Simulation summary

PdTeI (P42/mmc), point defect Se_{Te}, substitution level 1/8
functional: hybrid DFT (HSE06)
remark: doubtful: the cells may differ in a second way, such as a distortion that only some of them made, so their differences needn't come from the stated change
DOS within ~0.4 eV of EF: 0.168 states/eV per atom